Simulation summary

formula  space group  theory  result
LaPd2Au3  P6/mmm  r2SCAN  unscreened Drude plasma frequency ħω_p 3.48 eV; lowest principal unscreened plasma frequency 3.34 eV; ħω of the lowest plasmon 21.66 eV; plasmonic quality factor −ε<sub>1</sub>/ε<sub>2</sub> at 633 nm 0.14; solar absorptance α<sub>s</sub> (opaque) 36 %; light transmittance τ<sub>v</sub> of a 10 nm layer 25 %
LaNiZn<sub>2</sub> intermetallic  Cmcm  r2SCAN  worst-axis ρ<sub>0λ</sub> 27.4 ×10⁻¹⁶ Ω m²